crystal	symmetry	method	remark	total magnetic moment per atom [μB/atom]
PbFeSb2Te5	P42/m	r2SCAN+rVV10	-	0.0
Sn2CsI5	Cmmm	r2SCAN+rVV10	-	0.0
Ruddlesden–Popper TiLaLiO4	-	r²SCAN	-	0.0
MoNb5TaTi	R3m	r2SCAN+rVV10	-	0.0
Be2AsO2	P3	r2SCAN+rVV10	-	0.0
RhLiSe2	Pnnm	r2SCAN+rVV10	-	0.0
FeCuCl6	R3	r2SCAN+rVV10	-	0.0
CsCl-type caesium fluoride	-	r²SCAN	-	0.0
CoFeLu	Imma	PBE	-	1.0
SrLa2FeCrO7	P42nm	r2SCAN+U	-	0.0
FePtAu	P4mm	r²SCAN	-	1.2
Ca2Mn5Ge3	I4/mmm	r²SCAN	the magnetic order is undecided	0.3
BaCd2As2	I4/mmm	HSE06	-	0.0
ZrHfI6	P31m	HSE06	-	0.0
CrCoS2	R3m	r2SCAN+rVV10	-	0.2
CaMgSiO4	C2/c	r²SCAN	-	0.0
europium ditelluride (EuTe2)	I4/mcm	PBE	-	0.0
AuMn2	I4/mmm	PBE	-	0.0
Au2HgI4	I41/a	PBE	-	0.0
YNi3Al2	P6/mmm	PBE	-	0.0
tetragonal silver indium diselenide	-	PBE	-	0.0
ZnCuBaP2	I-4m2	r²SCAN	-	0.0
Ni2AlGeSi2	R3m	r²SCAN	-	0.0
FeNiRb2O4	P2221	r2SCAN+U	-	0.0
Co3Li7O10	C2/m	r2SCAN+U	-	0.0
Ir4OsZr	P4/mmm	r²SCAN	-	0.0
Cd4LiAs3	Cm	r²SCAN	-	0.0
AlLi2F5	P-3	r²SCAN	-	0.0
GaZnMn	I4mm	r²SCAN	-	0.0
barium diiodide (BaI2)	Cmce	PBE	-	0.0
MnAg2F4	I4/mmm	r2SCAN+U	-	0.0
CrCaSb	P4/nmm	r²SCAN	-	0.0